[HSE06] Si dangling bond (backed by three O) with added H near the interface of SiO2 on Si(110), 4.3 Å into the amorphous SiO2 from interface 2 (remark: one site in one model; a lower structure may be missing; this method missed its lab check): reaction energy ΔE for passivation with a reservoir of H2 molecules (Fermi level in the middle of the silicon band gap, negative when exothermic) = -1.70 eV
[HSE06+D3(BJ)] an O dangling bond (backed by two Hf) with added H near the interface of amorphous HfO2 on monolayer WSe2, 1.6 Å into the amorphous HfO2 from interface 1 (remark: one site in one model; a lower structure may be missing; not checked against measurements): passivation reaction energy (negative if exothermic) exchanging atoms with H2 molecules (Fermi level at mid-gap of monolayer WSe2) = -1.12 eV
[HSE06] titanium on the indium site with added hydrogen near the interface of a-Al2O3 on a-In3GaZn2O8, 2.3 Å into the amorphous In3GaZn2O8 from interface 1 (remark: one site in one model; not checked against measurements): passivation reaction energy referenced to H2 molecules, with the Fermi level at mid-gap of amorphous In3GaZn2O8 (negative = exothermic) = -1.88 eV
[r²SCAN] an O vacancy with added H near the interface of amorphous Al2O3 on amorphous InGaZnO4, 0.4 Å into the amorphous Al2O3 from interface 2 (remark: one site in one model; includes a wider rearrangement of the stack; an unsure charge correction; a lower structure may be missing; the passivant doesn't stay bonded at the defect; not checked against measurements): passivation reaction energy referenced to H2 molecules, with the Fermi level at mid-gap of amorphous InGaZnO4 (negative = exothermic) = -2.00 eV
[HSE06] an O vacancy with added 2 H near the interface of amorphous SiO2 on amorphous InGaZnO4 (model 2), 0.5 Å into the amorphous InGaZnO4 from interface 1 (remark: one site in one model; includes a wider rearrangement of the stack; a lower structure may be missing; the passivant doesn't stay bonded at the defect; a nearby site is lower; a lower state of another sort isn't counted; an unsure charge correction; not checked against measurements): passivation reaction energy referenced to H2 molecules, with the Fermi level at mid-gap of amorphous InGaZnO4 (negative = exothermic) = -2.96 eV
[r²SCAN] Si vacancy with added 3 H near the interface of SiO2 on the polar faces of 4H-SiC, 3.2 Å into the 4H-SiC from interface 1, the Si face, (0001), of 4H-SiC against SiO2 (remark: one site in one model; not checked against measurements): passivation energy E_pass vs. H2 molecules at E_F = E_v + E_g/2 of 4H-SiC (exothermic if negative) = -5.20 eV
[HISS] O vacancy with added H near the amorphous Al2O3/amorphous InGa3Zn2O8 interface, 2.0 Å into the amorphous Al2O3 from interface 1 (remark: one site in one model; includes a wider rearrangement of the stack; an unsure charge correction; a lower structure may be missing; the passivant doesn't stay bonded at the defect; not checked against measurements): passivation reaction energy referenced to H2 molecules, with the Fermi level at mid-gap of amorphous InGa3Zn2O8 (negative = exothermic) = -2.99 eV
[HSE06] O vacancy with added H near the amorphous HfO2/amorphous In2O3 interface, 1.0 Å into the amorphous HfO2 from interface 1 (remark: one site in one model; a lower structure may be missing; the passivant doesn't stay bonded at the defect; a nearby site is lower; a lower state of another sort isn't counted; its depth differs with its charge; not checked against measurements): passivation reaction energy referenced to H2 molecules, with the Fermi level at mid-gap of amorphous In2O3 (negative = exothermic) = -2.07 eV
[HSE06] an O vacancy with added 2 H near the interface of amorphous Al2O3 on amorphous SiO2, 1.2 Å into the amorphous Al2O3 from interface 1 (remark: one site in one model; a nearby site is lower; a lower state of another sort isn't counted; includes a wider rearrangement of the stack; a lower structure may be missing; not checked against measurements): passivation reaction energy referenced to H2 molecules, with the Fermi level at mid-gap of amorphous Al2O3 (negative = exothermic) = -0.35 eV
[HISS] nitrogen on the oxygen site with added hydrogen near the interface of a-HfO2 on a-InGaZn4O7, 0.5 Å into the amorphous InGaZn4O7 from interface 1 (remark: one site in one model; its depth differs with its charge; the passivant doesn't stay bonded at the defect; a nearby site is lower; a lower state of another sort isn't counted; includes a wider rearrangement of the stack; not checked against measurements): passivation reaction energy referenced to H2 molecules, with the Fermi level at mid-gap of amorphous InGaZn4O7 (negative = exothermic) = -2.77 eV
[HISS] O vacancy with added 2 H near the interface of orthorhombic Hf0.5Zr0.5O2(100) on amorphous SiO2, 0.3 Å into the orthorhombic Hf0.5Zr0.5O2 from interface 1 (remark: one site in one model; the passivant doesn't stay bonded at the defect; not checked against measurements): passivation reaction energy (negative if exothermic) exchanging atoms with H2 molecules (Fermi level at mid-gap of orthorhombic Hf0.5Zr0.5O2) = -0.86 eV
[HISS] W on In's site with added H near the interface of amorphous HfO2 on amorphous In3GaZn2O8, 1.3 Å into the amorphous In3GaZn2O8 from interface 1 (remark: one site in one model; includes a wider rearrangement of the stack; its depth differs with its charge; not checked against measurements): passivation reaction energy referenced to H2 molecules, with the Fermi level at mid-gap of amorphous In3GaZn2O8 (negative = exothermic) = -1.77 eV